Computed values

Within r²SCAN molecular dynamics, one impact of a neutral 25 eV Xe atom on Si0.5Ge0.5(100)-(2×1), with one Cl on each dimer atom (incident along the normal, aimed at a point 0.1 Å from the highest Si atom, on a line that passes 0.64 Å from Cl 1.9 Å above the top and 0.10 Å from Si at the top, slab at 0 K, depths below the host's highest atom, negative above it) (remark: one trajectory, not a mean) is found to have a projectile depth in the 1.3 fs snapshot of -5.96 angstrom, a projectile depth in the 11.6 fs snapshot of -5.34 angstrom, a projectile depth in the 22.3 fs snapshot of -4.69 angstrom, a projectile depth in the 33.4 fs snapshot of -4.04 angstrom, a projectile depth in the 43.3 fs snapshot of -3.53 angstrom and a projectile depth in the 46.2 fs snapshot of -3.41 angstrom.

Within HSE06, magnesium on the aluminum site complexed with silicon on the aluminum site in alpha-Al₂O₃ (lowest-energy structure taken separately for each charge) (remark: the supercell may bias an open shell's anisotropy; not checked against measurements) is found to have a lowest principal value of the elastic dipole tensor for q = +1, EF = E_VBM (positive = expansive) of 0.8 eV, an intermediate principal value of the elastic dipole tensor (positive = expansive) for charge state +1, Fermi level at the VBM of 2.5 eV and an elastic dipole tensor, max. principal value (q = +1, EF at VBM, > 0 for expansion) of 8.8 eV.

interstitial Mo in amorphous TeO₂ (ensemble mean over amorphous models, lowest-energy site in each) was studied in r2SCAN (remark: not checked against measurements; a learned potential made the glass; a charge between them is left out, as it didn't stay on the guest), where its transition level (0/+5) above Ev equals 1.34 eV.

Within ωB97M-V//r²SCAN+rVV10, the reaction O-H* + O-SiH2Me* → (O)2SiHMe* + H2 (later ligand exchange; following O-H* + SiH3Me → O-SiH2Me* + H2; the grafted Si is bonded to one O of the surface) on amorphous SiO₂ surface with an OH density of 4.1 nm⁻² (cell cross-section 1.45 nm² parallel to the surface) (remark: r2SCAN+rVV10 missed its lab check on barriers; one patch of a glass that a learned potential made) is found to have a forward activation energy of 1.58 eV and an energy barrier of the reverse surface reaction, from adsorbed products of 2.36 eV.

Within r²SCAN with a full core hole, an O atom (neighbours Ga at 1.83 Å (which has 4 O), Zn at 1.90 Å (3 O), In at 2.10 Å (5 O); 2.88 Å from the defect) at an O vacancy (charge +2; the missing O was bonded to 2 Ga and 1 Zn; nearest metals Ga at 2.5 Å, Ga at 2.9 Å, Zn at 3.0 Å, Ga at 3.6 Å and In at 3.8 Å) in a-InGaZnO₄ (low density, 4.75 g/cc) (remark: such values missed their lab check; a learned potential made the glass) is found to have an O K-edge NEXAFS onset shift referenced to the same atom without the defect of 0.50 eV and a shift in the center of gravity of the O K-edge absorption relative to the same atom without the defect of -0.01 eV.

Within PBE0-D3(BJ)//ωB97X-D3(BJ), the gas-phase dissociative electron attachment e⁻ + Ti(C5Me5)H3 → TiH3 + C5Me5⁻ (remark: not checked against measurements) is found to have a 0 K thermochemical threshold energy of 2.64 eV.

Within r²SCAN+rVV10, wurtzite AlN:Mg,Zr (12.5 cation% Mg, 12.5 cation% Zr, substituted as whole cation columns along c) (zero stress, Al₃₆Mg₆Zr₆N₄₈ supercell, homogeneous polarization switching via the layered hexagonal phase) (remark: this method missed its lab check; real films switch at far lower fields) is found to have a forward intrinsic coercive field (maximum-slope estimate from the switching path) of 21.8 MV/cm and an Ec,int from the path's maximum slope, backward direction of 21.2 MV/cm.

Within PBEsol on HSE06 geometries, interstitial O (charge -2; 3.4 Å into the amorphous Al2O3 from the interface; nearest its centre are O at 0.0 Å, Al at 1.8 Å and Al at 1.8 Å) in a stack of Hf₀.₅Zr₀.₅O₂ (orthorhombic, (100) orientation) on Al₂O₃ (amorphous) (remark: atoms' shifts narrowly missed their lab check; one small model of the interface; the alloy is an ordered stand-in; includes a wider rearrangement of the stack; a lower structure may be missing) is found to have a defect-induced initial-state Al 2p binding-energy shift for one atom 3.2 Å from the defect center (lower-valued of 2 site types at that distance) of -0.43 eV and a defect-induced Al 2p core-level binding energy shift (initial-state approximation, single atom at 3.2 Å from the defect centre, higher-valued of 2 groups there) of -0.36 eV.

Within PBEsol, a 5-atom Re cluster on Pt(111) (lowest form found, unreacted with the surface) (remark: the same calculation in r2SCAN+rVV10 missed its lab check) is found to have an energy released per atom when isolated adatoms aggregate into the cluster (positive if exothermic) of 1.37 eV, a detachment energy of one atom to an isolated adatom of 1.95 eV, an excess energy per atom relative to the bulk metal of 1.63 eV, an Eb/n relative to isolated gas-phase atoms (positive = bound) of 7.16 eV and a splitting energy into 3-atom + 2-atom adsorbed clusters of 2.70 eV.

An ordered monolayer of the phosphonic acid C6H7O3P (R-PO(OH)2 → RPO3H* + ½ H2, R = phenyl) on bare WC(0001), ending in W was studied in r²SCAN+rVV10 on rev-vdW-DF2 geometries (remark: not checked against measurements; a small difference, which magnifies errors), where its incremental reaction energy per added molecule (3.42 → 3.90 nm⁻², negative if exothermic) equals -4.8 eV and its incremental reaction energy per added molecule (3.90 → 4.55 nm⁻², negative if exothermic) equals -5.0 eV.

Within r²SCAN ΔSCF, Ga on Hf's site next to Ta on Hf's site in HfZrO4 (Pc) (polar orthorhombic phase, Hf and Zr in alternate (001) planes, charge 0, atom: O with 1 Ga at 2.06 Å, 2 Zr at 2.17 to 2.36 Å and 1 Ta at 2.21 Å, 2.1 Å from the defect) (remark: such values missed their lab check) is found to have an O 1s core-level shift relative to the same site in the perfect crystal of -0.16 eV, a ΔEB(O 1s) relative to the perfect-crystal O site average of 0.06 eV, an initial-state contribution to the O 1s core-level shift relative to the same site in the perfect crystal of 0.08 eV and a core-hole screening component of the oxygen 1s XPS chemical shift vs. the same crystallographic site in the defect-free crystal of -0.24 eV.

An O atom (bonded to C; 2.7 Å above the adsorbate-free surface's top heavy atom; one of 2 alike) of intact adsorbed W(CO)6 on pristine (-111) facet of m-HfO₂ (adsorbate coverage of 0.76 per nm²) was studied in r²SCAN+rVV10, where its internuclear distance of the oxygen-carbon bond equals 1.15 angstrom.

gaseous AsO2I (name: iododioxoarsenic) was studied in binary-encounter-Bethe (BEB) theory on G0W0 levels//ωB97X-D3(BJ) (remark: not checked against measurements), where its electron-impact total ionization cross section (TICS) at 100 eV equals 10.6 Å², its electron-impact total ionization cross section (TICS) at 200 eV equals 8.43 Å², its electron-impact total ionization cross section (TICS) at 500 eV equals 4.96 Å² and its electron-impact total ionization cross section (TICS) at 1000 eV equals 3.01 Å².

Within r2SCAN, the Te recoil in Sb₂Te₃ (tetradymite structure, PKA bonded to 6 Sb, 140-atom supercell at 0 K, r2SCAN+rVV10 lattice, recoil about 3° off a bond axis, pointing toward that neighbour, 3° from the nearest bond direction, 132° from the c axis, impact parameter 0.2 Å with the Sb atom 3.2 Å ahead, single trajectory at 9.09 eV recoil energy) (remark: not checked against measurements) is found to have a maximum potential energy along the trajectory relative to the perfect crystal of 6.46 eV.

Within r²SCAN+rVV10//rev-vdW-DF2, the reaction Ni(iPr-dad)2* → Ni(CH3CH(CH3)NCHCHNC(CH3)CH3)(iPr-dad)* + H* on Al/Ni-terminated NiAl(110) precovered with 8.5 H per nm² (1.64 nm² cell, iPr-dad: 1,4-diisopropyl-1,4-diazabutadiene) (remark: the same calculation in rev-vdW-DF2 missed its lab check on clean surfaces' barriers; any barrier to entering the layer is left out) is found to have a transition-state level on the energy profile, with the gas-phase reactant as zero of -0.48 eV.

Bromine on the nitrogen site in ordered Sc₀.₁₂₅Al₀.₈₇₅N (Cm, No. 8) (ordered alloy, Wyckoff position 2a, coordinated by 4 Al at an average distance of 1.94 Å) was studied in DD-RSH-CAM, where its r_min(Br–Al), charge state q = +2 equals 2.41 angstrom, its Δr(Br) from the lattice site, q = +2 equals 0.11 angstrom, its r_min(Br–Al), charge state q = 0 equals 2.32 angstrom, its Δr(Br) from the lattice site, q = 0 equals 0.66 angstrom, its r_min(Br–Al), charge state q = -1 equals 2.28 angstrom and its Δr(Br) from the lattice site, q = -1 equals 0.73 angstrom.